Computed values

## amorphous InGaZnO4 (cooled at 3 K/ps), O atom (bonded to 1 In, 1 Ga and 1 Zn at 1.82 to 2.11 Å), defect-free, quenched sample 4
DFT-r2SCAN results
remark: such values missed their lab check; a learned potential made the glass; the sign means little, as η is near 1
electric quadrupole coupling constant C_Q of the O-17 nucleus: 3.86 MHz
η (EFG): 0.92